When PdNiIn3 [P-3m1] is calculated with PBEsol, the bulk elastic modulus is 110 GPa. We ran HSE06 on the BaCdOPo(11-20) surface [P63mc] (thickness t = 4.5 Å) and found that its E_vac − E_VBM is 5.04 eV. We ran r²SCAN+SOC on K2PdS2 [Cmc21] (remark: doubtful: it includes the strain energy of another functional's geometry) and found that its enthalpy of formation is -1.08 eV atom⁻¹. We ran PET-OMat-S (machine-learned potential) on Hf substituting for Ni in Ni [Fm-3m] (1 in 27) and found that its substitution energy is -1.30 eV.